DFT results

crystal  system  functional  remark  ⁷¹Ga C_Q [MHz]
InGaZnO4 quenched into the amorphous state at 270 K ps⁻¹  Ga atom (bonded to 4 O; 2.89 Å from the defect) at an O vacancy holding one H (charge +1; as H on metal; the missing O was bonded to 2 In, 1 Ga and 1 Zn; nearest metals In at 2.0 Å, Zn at 2.2 Å, In at 2.8 Å, Ga at 3.3 Å and Ga at 3.5 Å)  LAK on r²SCAN geometries  such values missed their lab check; a learned potential made the glass; includes a lasting rearrangement of the glass  9.9